First-principles data

r2SCAN meta-GGA predicts that monoclinic GdAsO$_3$ (space group P2$_1$/c, No. 14) has a volume magnetization μ$_{0M}$ of 1.26 T.